Calculations on NbCr6Mo (P4/mmm) with SevenNet-l3i5 (machine-learned potential) yield a shear modulus (Hill average) of 46.16 GPa, a Young's modulus (Hill average) of 130.5 GPa, an elastic constant C11 of 312.5 GPa, an elastic constant C12 of 220.5 GPa, an elastic constant C13 of 218.0 GPa and an elastic constant C33 of 322.9 GPa.
With DSH, we obtain for ZnH12TeO9 (R3, rhombohedral) (at 3 GPa) a computed smallest direct gap of 7.785 eV.